{"compound": "aminated m-HfO2(001) (3.8 μ-NH2 and 3.8 μ-OH per nm²)", "system": "reaction N-H* + HfCl4 → N-HfCl3* + HCl at a full inhibitor layer of butanethiol (bound by BuSH + NH2* → C4H9S* + NH3; 3.8 per nm²), less one molecule per cell,, in-plane cell area 1.06 nm², pressure of the gas 10 Pa", "method": "transition-state theory on optB88-vdW//r2SCAN+rVV10", "remark": "not checked against measurements; an unconfirmed saddle; the slab has a lower form; with estimated vibrations", "log10 of the rate constant of the reaction from the adsorbed state in s⁻¹ (250 °C)": -7.2}
{"compound": "TiN(111) + 1 ML O (next-layer N sites) + 1/3 ML H (on O)", "system": "bis(ethylcyclopentadienyl)ruthenium adsorbed on a full inhibitor layer of 3-hexyne (bound by hexyne + H* → C6H11*; 3.1 per nm²), less one molecule per cell,, lateral cell area: 1.62 nm²", "method": "r2SCAN+rVV10", "shortest distance from the molecule's H to an inhibitor's H [Å]": 2.21, "height of the precursor's Ru above the undisturbed layer's top heavy atom [Å]": 2.9, "net Bader charge of the adsorbed molecule [e]": 0.01}